Computed values

crystal  case  method  remark  core-level Si 2p3/2 binding energy (from the vacuum level of the adsorbate-free surface, calibrated to one measured line) [eV]  core-level Si 2p3/2 binding-energy shift (relative to the substrate's own line) [eV]  initial-state part of the Si 2p3/2 shift (relative to the substrate's own line) [eV]  final-state (screening) part of the Si 2p3/2 shift (relative to the substrate's own line) [eV]
clean (100) surface of silicon with p(2×2) ordering of buckled dimers  surface Si atom (bonded to 3 Si, and to Cl of the adsorbate; 0.3 Å below the adsorbate-free surface's top heavy atom; one of 2 alike) beside reacted Cl2 (split into 2 × Cl (on Si)), coverage 0.85 per nm²  r2SCAN ΔSCF on r2SCAN+rVV10 geometries  other products may be lower  105.02  0.78  0.55  0.23
dried a-SiO₂ slab with a free OH coverage of 1.4 nm⁻² and strained Si exposed at the surface  surface Si atom (bonded to 4 O, and to S of the adsorbate; 1.5 Å below the adsorbate-free surface's top heavy atom) beside intact adsorbed PhSH, coverage 0.69 per nm²  r2SCAN ΔSCF on r2SCAN+rVV10 geometries  its lab check passed, but had no case like this; one small patch, and a learned potential made the glass; the surface is metastable, as it has a lower form  109.20  0.39  0.89  -0.50